Calculated properties

Calculations on Zr3ZnO [Cmcm, no. 63] with DFT (r2SCAN) yield a r2SCAN electron-phonon resistivity at 300 K in the lowest-resistivity direction, including any SOC correction of 28.18 uOhm cm.
With DFT (r2SCAN), we obtain for ScAg2 [I4/mmm, no. 139] a r2SCAN electron-phonon resistivity at 300 K in the lowest-resistivity direction, including any SOC correction of 8.95 uOhm cm.
With DFT (r2SCAN), we obtain for YZrPd6 [P4/mmm] a r2SCAN electron-phonon resistivity at 300 K in the lowest-resistivity direction, including any SOC correction of 5.98 uOhm cm.
With DFT (r2SCAN), we obtain for La2Mg3Al [R-3m, no. 166] a r2SCAN electron-phonon resistivity at 300 K in the lowest-resistivity direction, including any SOC correction of 26.42 uOhm cm.